First-principles data

When Pt migration by the vacancy mechanism in Ti2AlC (P63/mmc) (on Al's site, paired with a vacancy of Al) is calculated with RPBE on r2SCAN geometries (remark: the same calculation in r2SCAN missed its lab check; diffusion in real samples may be far faster), the Ea for diffusion, equilibrium cv, vs. bulk Al is 3.40 eV.
We ran RPBE on Hf segregated at the Σ3 (112)[1-10] symmetric tilt grain boundary in fcc Rh (solute concentration at the boundary of 1 atom/0.71 nm²) (remark: the same calculation in r2SCAN missed its lab check) and found that its ΔE_seg for the most stable segregation site, bulk Rh substitutional reference (negative = attractive) is -0.23 eV.
We ran TASK on r2SCAN geometries on wurtzite CdSe (P6₃mc) with an In-for-Cd substitution of 6.25%, 1.1×10²¹ per cm³ (periodic doping, neutral charge state, lattice vectors held at pristine r2SCAN+rVV10 values, SOC off) (remark: not checked against measurements) and found that its Fermi level relative to the conduction band minimum of the undoped host at the same electron concentration with a jellium background is 1.375 eV.
We ran r2SCAN+rVV10 on a shorted metal-ferroelectric-metal structure of Pca2_1 Hf0.5Zr0.5O2(001) with Ti-terminated TiN(111) as top and bottom electrodes (8 cation planes thick, ordered alloy, rock-salt TiN strained to fit the film, abrupt single-domain model, polarization counted from cubic fluorite, with W in place of all the outermost cations and 1 O added for each outermost cation at its top interface, polarized toward the top interface, planes counted from the interface that the polarization points away from) (remark: not checked against measurements) and found that its out-of-plane polar offset Δz(cation–anion) at cation plane 8 is 0.05 Å.
When an O atom (bonded to 1 In and 2 Ga at 1.84 to 2.15 Å) in amorphous indium gallium zinc oxide with an atomic ratio of In:Ga:Zn = 1:2:1 (quenched, defect-free, sample ID 6) is calculated with r2SCAN with semicore states (remark: such values missed their lab check; a learned potential made the glass), the ¹⁷O quadrupole coupling constant (C_Q) is 4.19 MHz.
We ran HISS on vacant O site near the boundary between Al2O3 and In0.5Ga0.5As(110) (4.2 Å into the amorphous Al2O3 from interface 2, the lower (110) face of In0.5Ga0.5As against Al2O3, at a site bonded to 3 Al, Fermi level at the VBM of In0.5Ga0.5As, against O2 molecules) (remark: one site in one model; includes a wider rearrangement of the stack; a lower structure may be missing; not checked against measurements) and found that its E^f (q = +2) is 5.35 eV.
We ran HSE06//r2SCAN+rVV10 on the removal of one surface atom as SiF4(g) on α-quartz SiO2(0001) with 9.7 F per nm², after adsorption of 5.6 HF per nm² (A = 1.44 nm² per surface cell) (remark: not checked against measurements; a rebuilt layer, which a real surface needn't reach; an upper bound) and found that its E_removal (easiest site found, any ligands from the surface) is 0.38 eV.
We ran optB86b-vdW on r2SCAN geometries on Au_i diffusion in molybdenum monophosphide (P-6m2, No. 187) (remark: not checked against measurements) and found that its activation energy for migration within the (001) plane is 1.28 eV, its 3D migration barrier is 2.04 eV, its transition-state solution energy of Au, highest saddle, vs. elemental bulk Au is 8.32 eV, its true interstitial energy above the ground-state configuration on a host lattice site is 0.43 eV and its migration barrier for purely interstitial diffusion, without occupying a host lattice site is 1.61 eV.
We ran PBEsol on rescaled r2SCAN geometries on C_i diffusion in Al3Ru2 (I4/mmm, No. 139) (remark: not checked against measurements) and found that its migration energy Em along [001] excluding zero-point energy is 1.90 eV and its ZPE-corrected migration barrier in the [001] direction (ZPE from r2SCAN) is 1.88 eV.
We ran DFT-r2SCAN on a Ga atom (neighbours O at 1.83, 1.84, 1.85 and 1.88 Å; nearest metal Ga at 2.96 Å; 2.44 Å from the defect) at interstitial H (charge +1; as a hydroxyl; nearest metals Ga at 2.4 Å, Ga at 2.4 Å, Ga at 2.8 Å, Zn at 2.9 Å and Ga at 3.0 Å) in a-Ga-Zn-O (cation ratio Ga:Zn = 5:1) (remark: such values missed their lab check; a learned potential made the glass) and found that its ⁷¹Ga NMR quadrupolar coupling parameter C_Q is -15.4 MHz and its EFG tensor asymmetry is 0.64.
When an F atom (in C5HF6O2; bonded to C; one of 6 alike) of reacted hexafluoroacetylacetone (enol) (split into C5HF6O2 (on Zn) and H (on O)) on wurtzite ZnO(10-10) bearing 11.9 F per nm² after fluorination (surface coverage 0.75 nm⁻²) is calculated with r2SCAN ΔSCF on r2SCAN+rVV10 geometries (remark: not checked against measurements; the surface is metastable, as it has a lower form; other products may be lower), the F 1s binding energy shift with respect to F bonded to C in Hhfac vapor, average of 6 like atoms is -0.51 eV, the initial-state part of the F 1s shift (relative to F bonded to C in gaseous Hhfac, a mean over 6 such atoms) is 0.51 eV and the final-state (screening) part of the F 1s shift (relative to F bonded to C in gaseous Hhfac, a mean over 6 such atoms) is -1.02 eV.
When the etch step (*Si)2(*SiI)SiI → the surface without it + SiI2(g) (SiI2 leaving, with its neighbour's I) on Si(100)-(2×1), with one I on each dimer atom (1.18 nm² cell) is calculated with RPBE//r2SCAN+rVV10 (remark: r2SCAN+rVV10 missed its lab check on barriers; for the first to leave a perfect terrace; includes the strain of a crowded layer; the product is barely a minimum; the saddle may be that of another motion), the energy barrier of the back reaction from the adsorbed products is 0.02 eV.
We ran PBE0-D3(BJ) on r2SCAN+rVV10 geometries on one Kr atom in non-crystalline HfAl2O5 (most stable location in one simulation box, center-to-nearest-atom distance in undisturbed glass: 0.84 Å, shortest contact: Kr···O 2.70 Å) (remark: not checked against measurements; a learned potential made the glass; bonds of the glass change) and found that its solution energy E_sol (gas-phase reference, negative = bound) is 1.45 eV.
We ran r2SCAN+rVV10 on rescaled rev-vdW-DF2 geometries on subsurface H interstitial in Pd(111) (H coverage 15.1 atoms/nm² (9 per cell), most weakly bound atom at its most stable subsurface site within 2.15 Å of the surface, the rest staying adsorbed) (remark: the same calculation in rev-vdW-DF2 missed its lab check on pure metals) and found that its ΔE relative to on-surface H is 0.40 eV.
When gaseous PClBr2 (name: dibromochlorophosphine) is calculated with binary-encounter-Bethe (BEB) theory on Hartree-Fock orbitals with an ωB97M-V threshold (remark: this method missed its lab check), the maximum of the total ionization cross section σ_ion(E) for electron collisions is 13.7 Å².
We ran DFT-HSE06 on a near-interface O vacancy with added NH, for a-Al2O3 on a-InGaZnO4 (0.2 angstroms inside the InGaZnO4 (amorphous) from interface 1) (remark: one site in one model; the glass itself may hold the carrier; the passivant doesn't stay bonded at the defect; the defect moves or rebonds away from this site; includes a wider rearrangement of the stack; an unsure charge correction; this method missed its lab check) and found that its (+5/+3) charge transition level above the VBM of amorphous InGaZnO4 is 1.69 eV.
We ran DD-r2SCAN on the La_Zr-W_Hf complex in hafnium zirconate (Pc, No. 7) (chemically ordered alloy, most stable configuration at every charge state) (remark: not checked against measurements) and found that its relaxation volume at charge +1, Fermi level at the top of the valence band is 9.5 Å³, its defect relaxation volume in charge state +1 at EF = E_CBM is 11.7 Å³, its dΔE_f/dε for (001) in-plane biaxial strain (positive in tension), q = +1, εF = 0 at the VBM is -199 meV/% and its dE^f/dε under [100] uniaxial tension, charge state +1, EF = EV is -90 meV/%.
We ran PBEsol (partly with r2SCAN force constants) + T-matrix and Boltzmann transport on the point defect Ga_Sn in rutile tin(IV) oxide (defects of charge +1 at 1×10²⁰ cm⁻³, no scattering by free electrons or holes, mean over crystal directions) (remark: the same calculation in r2SCAN missed its lab check on dopants that give free carriers; the defect's scattering is probably a little low) and found that its κ_lat at 300 K with the defect modeled as a pure force-constant perturbation is 25.0 W m⁻¹ K⁻¹.
When the reaction Al-O + H2 → Al-H + H-O of one molecule with one Al-O bond in non-crystalline LaAlO3 (at the TS, attacked Al[4O] on a representative 1.76 Å bond, leaving O[2Al, 1La] at 113° and 125° to the bond) is calculated with r2SCAN+rVV10 (remark: a learned potential made the glass; other bonds change too; the attacked bond doesn't fully break), the net charge on the attacked Al by Bader partitioning is 2.46 e, the Bader charge on the leaving O atom is -1.50 e, the atoms-in-molecules (AIM) net charge of the molecule's attacking hydrogen is -0.56 e and the net Bader charge on the transferring H is 0.48 e.
When an H atom (of a hydroxyl; nearest O at 0.977 and 2.32 Å; its O has In at 2.32 Å (which has 6 O), In at 2.32 Å (5 O), In at 2.38 Å (5 O)) at an O vacancy holding two H (charge +2; as one H on metal and a hydroxyl; the missing O was bonded to 4 In; nearest metals In at 2.1 Å, In at 2.1 Å, In at 2.4 Å, In at 2.6 Å and In at 3.5 Å) in amorphous In2O3 is calculated with DFT-r2SCAN (remark: such values missed their lab check, which had only other elements; a learned potential made the glass), the quadrupolar coupling C_Q(²H) is 0.268 MHz and the EFG tensor asymmetry is 0.04.
When HCOOH* → HCOO* + H* on Ru(0001) precovered with 2.9 PF3/nm² (lateral cell area: 1.02 nm²) is calculated with optB88-vdW//rev-vdW-DF2 (remark: the same calculation in rev-vdW-DF2 missed its lab check on clean surfaces' barriers; any barrier to entering the layer is left out), the ETS relative to the gas-phase reactant is -0.64 eV.
We ran r2SCAN on HSE06 geometries on the point defect Ni_C in carbon (Fd-3m, No. 227) (charge -2, spin 1, about C3v symmetry, nucleus: C with 4 C at 1.52 to 1.55 Å, 3.97 Å from the atom with the most spin, mean of 3 alike) and found that its atomic spin population (Voronoi partitioning) is 0.011 electrons.
We ran r2SCAN+rVV10 on (La,Ta)-codoped HfO2 in the non-polar Pbcn phase, with La on 6.25% and Ta on 6.25% of cation sites (coherent with the (001) plane of the polar phase at -2% biaxial strain, in its own most stable orientation, one SQS supercell (Hf28La2Ta2O64)) and found that its mean net Bader charge of La is 2.17 e, its mean net Bader charge of Hf is 2.73 e, its mean net Bader charge of Ta is 3.04 e and its mean net Bader charge of O is -1.36 e.
We ran DFT-r2SCAN on a Ga atom (bonded to 4 O; 3.93 Å from the defect) at an O vacancy holding two H (charge +2; as one H on metal and a hydroxyl; the missing O was bonded to 1 Ga and 3 Zn; nearest metals Ga at 1.7 Å, Zn at 2.3 Å, Zn at 2.8 Å, Zn at 3.0 Å and Zn at 3.4 Å) in amorphous Ga-Zn oxide (Ga:Zn = 1:2) (remark: not checked against measurements; a learned potential made the glass; without the cell's charged background, about 0.2 eV higher per unit of positive charge; with the core hole its sign may differ) and found that its initial-state Ga 1s binding energy relative to the average for gallium in the defect-free film is 0.16 eV and its Ga 1s binding energy shift in the initial-state approximation, relative to the same atom without the defect is 0.07 eV.
When an O atom (bonded to 3 Ga; 2.84 Å from the defect) at an O vacancy holding one H (charge -1; as H on metal; the missing O was bonded to 2 Ga and 1 Zn; nearest metals Zn at 1.8 Å, Ga at 1.8 Å, Ga at 2.4 Å, Ga at 3.0 Å and Ga at 3.2 Å) in a-Ga-Zn-O (cation ratio Ga:Zn = 2:1) is calculated with DFT-r2SCAN (remark: such values missed their lab check; a learned potential made the glass; it may ionize in a larger cell; metals trap two of the electrons), the ¹⁷O quadrupole coupling constant (C_Q) is 5.72 MHz and the EFG tensor asymmetry is 0.83.
We ran LC-ωPBE-D3(BJ)/SMD//B3LYP-D4 on the aqueous cleavage of the Hf-N bond of HfF3-NHHf(OH)3 (a cluster model of the oxidised surface of a nitride of Hf) by H2O2 (keeping its O-O bond) (3 further explicit waters, etchant at 1 mol/L, a path on which the metal first binds the new group) (remark: this method missed its lab check; includes the metal's uptake of water; the metal may hold too few waters; forms with a further bridge, which can be much lower, were left out) and found that its Gibbs free energy of the product complex relative to the separated reactants at 25 °C is -257.8 kJ/mol.
We ran DFT-PBEsol on perovskite BaZrO3 with 2 N substituting for O and 1 O vacancy per 8 formula units (lowest-energy configuration found, zero stress, space group Pm, pseudocubic axes a ≤ b ≤ c, single-domain response at 0 K and constant strain) (remark: the same calculation in r2SCAN+rVV10 missed its lab check; a very soft mode makes the permittivity uncertain along one axis; functionals disagree on whether it's polar; the cell is polar, so this may be a frozen ferroelectric's response; its symmetry isn't settled) and found that its lowest principal static dielectric constant is 47.2, its middle principal value of the diagonalised static permittivity tensor is 51.4 and its lower bound on the highest principal static permittivity is 48.
When an O atom (bonded to 4 In; 3.06 Å from the defect) at an O vacancy (charge 0; the missing O was bonded to 2 In, 1 Ga and 1 Zn; nearest metals In at 1.7 Å, In at 1.9 Å, Zn at 2.6 Å, Ga at 3.2 Å and Ga at 3.3 Å) in amorphous indium gallium zinc oxide with an atomic ratio of In:Ga:Zn = 5:1:3 is calculated with LAK on r2SCAN geometries (remark: such values missed their lab check; a learned potential made the glass; the sign means little, as η is near 1), the ¹⁷O quadrupole coupling constant (C_Q) is 1.61 MHz.
We ran DFT-HSE06 on amorphous gallium zinc oxide (1:5 Ga:Zn) with one O replaced by Cl (original O-site coordination: 1 Ga + 3 Zn at 1.82, 1.94, 2.07 and 2.11 Å, respectively) (remark: a learned potential made the glass; not checked against measurements; one site in one model) and found that its Fermi level, counted upwards from the conduction band minimum, at which the ion takes two electrons and parts into a neutral O vacancy and a distant ion (charge +1) is -0.31 eV.
When an O atom (bonded to 3 Ga; 2.17 Å from the defect) at interstitial H (charge +1; as a hydroxyl; nearest metals Ga at 2.4 Å, Ga at 2.5 Å, Ga at 3.0 Å, Ga at 3.1 Å and Ga at 3.2 Å) in amorphous Ga2O3 (a-Ga2O3) is calculated with DFT-r2SCAN (remark: not checked against measurements; a learned potential made the glass; without the cell's charged background, about 0.2 eV higher per unit of positive charge; with the core hole its sign may differ), the initial-state O 1s binding energy relative to the average for oxygen in the defect-free film is 0.77 eV and the O 1s binding energy shift in the initial-state approximation, relative to the same atom without the defect is 0.31 eV.
We ran r2SCAN+rVV10//rev-vdW-DF2 on Si3H8* → SiH3SiHSiH3* + H* on the Si-terminated CoSi2(111) surface with 3.6 CO/nm² preadsorbed (lateral cell area: 1.12 nm²) (remark: not checked against measurements; an adsorbed state may be short-lived) and found that its ΔEr (each adsorbed species calculated separately) is -0.86 eV.
We ran r2SCAN+rVV10 on SiH3(NiPr2) adsorbed on monolayer WS2 (freestanding) (non-dissociative adsorption, θ = 0.72 nm⁻²) and found that its deformation energy of the surface is 0.00 eV, its adsorbate strain energy (distortion/interaction analysis) is 0.01 eV, its interaction energy (E_int) of the distorted fragments, adsorbate and surface is -0.54 eV and its nonlocal dispersion contribution to the adsorption energy is -0.42 eV.